Simulation summary

DD-RSH-CAM predicts that a Fe interstitial defect in wurtzite BeO (space group P63mc, hexagonal) has a distance between Fe and its nearest neighbor Be in the -2 charge state of 1.84 angstrom and a distance between Fe and its nearest neighbor Be in the -4 charge state of 1.83 angstrom.